First-principles data

Formula & Symmetry & System & Theory & Remark & Result & experimental value \\
\hline
3R graphite (carbon) & - & at 3 GPa & DFT (LDA) & doubtful: the k-mesh, or the interpolation on it, may be too coarse; without LO-TO splitting & top zone-centre optical mode 1639 cm^-1 & C (diamond, Fd-3m) at ambient pressure: highest zone-centre phonon 1332 cm⁻¹ (single crystal, Raman) \\
D03 triiron silicide & - & - & DFT-r2SCAN & - & lowest ω$_{opt}$(Γ) (< 0 if imaginary) 242.6 cm^-1 & - \\
CrPt$_5$ & P-62m, no. 189 & - & PBEsol+DMFT & not the ground state & largest persistent d-electron local moment in the paramagnet 3.125 μB; max. d-shell μ$_{inst}$ 3.486 μB & - \\
Cu$_2$InGaSeTe$_3$ & P1, no. 1 & at 6 GPa & PET-OMat-S (machine-learned potential) & - & volume 25.5 Å³ per atom & - \\